| crystal | case | functional | remark | result |
|---|---|---|---|---|
| O-covered Mo(110) (0.50 ML, threefold sites, 2×1) | C atom (bonded to H, C and S; one of 2 alike) of intact adsorbed thiophene, θ = 0.89 nm⁻² | PBEsol ΔSCF on r2SCAN+rVV10 geometries | its lab check passed, but had no case like this | BE(C 1s) relative to the Fermi edge with single-line experimental calibration 284.51 eV |
| pristine C54-TiSi₂(001) | HfCl4 adsorbed on a full inhibitor layer of butylphosphonic acid (bound by BuPO3H2 → PC4H10O3* + H*; 3.8 per nm²), less one molecule per cell,, lateral cell area 1.57 nm², under 10 Pa of gas | transition-state theory on rev-vdW-DF2//r2SCAN+rVV10 | not checked against measurements; the slab has a lower form; with estimated vibrations | lg θeq for molecular adsorption at 250 °C, with no reactions considered 0.0 |